r²SCAN gives Al12FeMn (space group No. 38) an E_surf for the lowest-energy termination of the most easily formed face of 1.22 J/m2 and an aluminum share of the lowest-energy facet viewed down the surface normal of 98 %.

r2SCAN+rVV10 gives rutile (O2Ti) a formation energy of -3.37 eV atom⁻¹. As measured, it has a formation enthalpy of -220.1 kcal/mol (rutile).

r²SCAN predicts that the (101) surface of CuZn2GaS4 (space group I-42m) has a surface energy of 0.64 J/m2.

r²SCAN predicts that GaNiSi (space group No. 127) has a net magnetic moment μ of 0.00 Bohr magnetons per atom.

r²SCAN gives O7RuY3 (space group No. 20) a rigidity modulus of 83 GPa and a Young's modulus of 211 GPa.

r2SCAN+rVV10 predicts that Lu3Pd4 (space group No. 148) has a formation energy of -0.97 eV atom⁻¹.

G0W0 with spin-orbit coupling gives Lu2O7Sn2 (space group No. 227) a computed VBM–CBM gap of 4.98 eV.

r²SCAN gives CoNi2Pt6Ti3 (space group No. 123) a net magnetic moment μ of 0.00 Bohr magnetons per atom.

r²SCAN gives Ni3V (space group No. 63) a net magnetic moment μ of 0.00 Bohr magnetons per atom.

HSE06+D3 gives GePRb (space group No. 160) a computed Eg (direct) of 1.70 eV, a computed energy gap including spin-orbit interaction of 1.23 eV, a mass density of 4.13 g/cc and an E_compound − E_competing phases of 47 meV/atom.

r²SCAN gives Al2Cr2O12W (space group No. 2) a mass density of 3.59 g/cc, an E_compound − E_competing phases of 3 meV/atom and a cohesive energy (E_coh) of 5.64 eV atom⁻¹.

r2SCAN+rVV10 gives Mn5O12Pb2 (space group No. 2) a mass density of 5.99 g/cc, an E_compound − E_competing phases of 19 meV/atom and a cohesive energy (E_coh) of 4.95 eV atom⁻¹.

r²SCAN gives IrO12ScW2Y2 (space group No. 4) a net magnetic moment μ of 0.00 Bohr magnetons per atom.

r²SCAN gives a (10-11) slab of N2ScTa (space group No. 194) an E_vac − EF of 3.45 eV.

DD-RSH-CAM, as a correction to r2SCAN+rVV10 gives the (121) surface of K4Ba8SbAs3O4 (space group Pm) an E_vac − E_VBM (DD-RSH-CAM) of 2.10 eV and a DD-RSH-CAM electron affinity of 0.72 eV.

r2SCAN+rVV10 predicts that BiSn2Te (space group No. 166) has a mean surface energy of the equilibrium morphology of 0.38 J/m2, a flatness of the Wulff construction of 1, an elongation of the Wulff polyhedron of 1, an equilibrium morphology sphericity of 0.91 and an E_f of a 5 nm nanoparticle of 0.043 eV atom⁻¹.